Simulation summary

crystal & symmetry & case & functional & result & experimental value \\
\hline
MgZnO2 & Pmc21 & neutral Mg vacancy defect (v_Mg) (site 1 of 2), 32-atom cell & DFT-r2SCAN & mean outward displacement of first-shell atoms from the defect site 0.222 Å; maximum displacement of a host atom from its unrelaxed position 0.317 Å & - \\
2H-BaNiO3 & P63/mmc & Au substituting for Ni, 1 in 6 & M06-SX & calculated gap between the highest occupied and lowest unoccupied levels 1.779 eV; total magnetization of the cell 1 μ_B; maximum spin magnetic moment on a single atom 0.446 μ_B & - \\
CdHgZn2Te4 & Pmm2 & - & DFT-r2SCAN & calculated widest gap in the density of states around EF 0.894 eV; calculated gap between the highest occupied and lowest unoccupied levels 0.894 eV & - \\
L11 PtCu & R-3m & Al substituting for Cu, 1 in 16 & PET-MAD-S 1.6 (machine-learned potential) & ΔE_sub -1.76 eV & - \\
HfZrAsP & P63mc & Sb substituting for P, 1 in 8 & DFT-r2SCAN & unit-cell parameter a 3.774 Å; c lattice constant 12.67 Å; ⟨dNN⟩ (dopant site, 6-fold coordination) 2.783 Å; change in cell volume per atom 2.329 % & - \\
ScCr2Te4 & C2/m & (001) surface, 12.2 Å film & HSE12s & calculated E_gap 0.00 eV & - \\
La3Y5S8 & R-3m & neutral Y vacancy (site 2 of 3), 32-atom cell & DFT-PBEsol & density of states N(E) averaged over approximately EF ± 0.4 eV 0.421 states/eV per atom & - \\
La3Y2 & R-3m & - & DFT-PBEsol & elastic modulus C33 69.94 GPa; elastic modulus C44 16.72 GPa; ν_VRH 0.251; polycrystalline longitudinal sound velocity 3.134 km/s; shear sound speed (polycrystalline) 1.806 km/s; elastic-constant Debye temperature TD 186.5 K & La0.60Y0.40 (alloy, dhcp, P63/mmc): Debye temperature = 175 K \\